Computed values

Within RPBE, melilite-type Sr2CdGe2OS6 is found to have a formation energy from the elements of -1.18 eV atom⁻¹.